Simulation summary

We ran r2SCAN+rVV10 on AcSBr [P2_1/c] and found that its m*h,∥c is 0.45 m_e, its b-axis hole effective mass is 4.5 m_e and its mh* normal to the bc plane is 17 m_e.